Calculated properties

compound  case  functional  remark  E_vac − E_VBM [eV]
Ba3SrF4I4  sheet  PBEsol  doubtful  6.83